CuYS2 in P2_12_12_1, (001) facet, S termination above YCu, from the bulk band edges by DFT-HSE06 → ionization potential (IP) 6.2 eV